Calculated properties

underdense amorphous InGaZnO4 of density 5.24 g/cm³, O atom (neighbours Ga at 1.90 Å (which has 4 O), Ga at 1.96 Å (3 O), Ga at 1.99 Å (4 O); 2.03 Å from the defect) at an O vacancy (charge 0; the missing O was bonded to 2 Ga and 1 Zn; nearest metals Ga at 1.7 Å, Ga at 1.8 Å, Zn at 1.9 Å, Zn at 2.9 Å and Zn at 3.6 Å), broadening width 1 eV, energies corrected to reproduce the experimental peak in ZnO by r2SCAN with half a core hole (remark: such values missed their lab check; a learned potential made the glass) => leading-edge position of the O K-edge XAS at σ_abs = 0.25 Mb 532.20 eV, normalized first moment of the O K-edge XAS spectrum over 528–548 eV 538.73 eV, O K-edge XANES peak energy (peak 1 of 4) 534.6 eV, O K-edge absorption peak energy (2nd of 4 peaks) 536.8 eV, O K-edge XAS peak energy E_peak (3rd of 4) 543.3 eV, photon energy of the 4th of 4 absorption maxima at the oxygen K edge 547.0 eV
amorphous Al2O3 film surface with an areal OH density of 7.2/nm², reaction O-H* + SiMe2(NMe2)2 → O-SiMe2(NMe2)* + HNMe2 (SiMe2(NMe2)2 = bis(dimethylamino)dimethylsilane), 1.11 nm² supercell by rev-vdW-DF2//r2SCAN+rVV10 (remark: r2SCAN+rVV10 missed its lab check on barriers; a higher saddle may lie on the way; one patch of a glass that a learned potential made; the slab has a lower form) => activation barrier from the adsorbed state 0.81 eV, ΔE‡ relative to the separated reactants -0.45 eV
amorphous SiO2 film surface with an areal OH density of 4.1/nm², bis(ethylcyclopentadienyl)ruthenium adsorbed on a full inhibitor layer of trimethoxy(propyl)silane (bound by Si(nPr)(OMe)3 + H* → SiC5H13O2* + CH4O; 2.8 per nm²), 1.45 nm² supercell by HSE06-D3(BJ)//r2SCAN+rVV10 (remark: not checked against measurements; one patch of a glass that a learned potential made; the slab has a lower form) => molecular adsorption energy (negative if bound) -0.66 eV
pair of neutral Si and Ga atoms in vacuum, lowest-energy electronic solution found, head-on encounter, energy as ECM by scalar-relativistic Hartree-Fock (remark: not checked against measurements) => closest-approach distance at 1 eV 1.864 Å, closest-approach distance at 3 eV 1.736 Å, closest-approach distance at 10 eV 1.491 Å, closest-approach distance at 30 eV 1.205 Å, closest-approach distance at 100 eV 0.907 Å, closest-approach distance at 300 eV 0.692 Å